Simulation summary

crystal & symmetry & method & bulk modulus [GPa] \\
\hline
WReRuGa & No. 216 & DFT (PBE) & 272 \\
V$_{3}$Mn$_{6}$AlSi$_{2}$ & No. 71 & DFT (r2SCAN) & 111 \\
Hf$_{3}$AlC$_{2}$ MAX phase & - & DFT (r2SCAN) & 165 \\
SiN2H2 & I-42d & DFT (r2SCAN) & 46 \\
CeCoGa5 & P4/mmm & DFT (r2SCAN) & 93 \\
ScNiSn & No. 62 & DFT (r2SCAN) & 109 \\
CdSi$_{4}$P$_{4}$Te & No. 11 & r²SCAN+rVV10 & 32 \\
Cs$_{2}$MnSnTe$_{4}$ & No. 70 & r²SCAN+rVV10 & 14 \\